crystal & space group & system & method & remark & donor level below the CBM [eV] \\
\hline
brookite TiO2 & Pbca & interstitial P & a hydrogen-like model (on r2SCAN's band mass) & a hydrogen-like estimate & 0.01 \\